rev-vdW-DF2 run on MgAu4Zn2Al in R-3m finished: electronic DOS in a window of about ±0.4 eV centered on the Fermi energy = 0.253 states/eV per atom
GGA-PBEsol run on Cd4FeOSe4 in I-4, neutral H interstitial, 30-atom cell finished: electronic DOS in a window of about ±0.4 eV centered on the Fermi energy = 0.306 states/eV per atom, electron spin polarization in an energy window around EF = -93.60 %, net spin magnetic moment per cell = 11.04 μ_B, maximum spin magnetic moment on a single atom = 3.049 μ_B